Simulation summary

Crystal  Method  Remark  Defect segregation energy, E_seg, from the TiN bulk to the boundary (negative for attraction) [eV]
diffusion of the interstitial Al along the Σ5 (310)[001] symmetric tilt grain boundary in rock-salt TiN  DFT (PBEsol)  not checked against measurements  -6.70